Simulation summary

compound; space group; system; method; remark; C_Q(⁶⁷Zn) [MHz]; site spin magnetisation (Voronoi-cell integration) [electrons]
wurtzite ZnO; P63mc; N on O's site next to a vacancy of O, charge 0, spin 1/2, about Cs symmetry, nucleus: Zn with 1 N at 1.87 Å and 2 O at 1.96 Å, 3.39 Å from the atom with the most spin; r2SCAN on HSE06 geometries; this charge is never the stable one; 53.2; 0.068